According to rev-vdW-DF2, Nb(CH3)3Cl2/NbSi2(10-12) (Si-terminated, Si precoverage 13.7 nm⁻²) (simulation cell of 1.53 nm² in the surface plane) (remark: an adsorbed state may be short-lived; a ligand has nearly left the adsorbed molecule; the layer has a lower arrangement that the search missed) has a shortest adsorbate-to-substrate Nb–Si bond distance of 2.72 Å, a shortest adsorbate-to-substrate Cl–Si bond distance of 2.26 Å, a longest Nb-C bond length in the adsorbate of 2.18 Å and a longest Nb-Cl bond length in the adsorbate of 2.82 Å.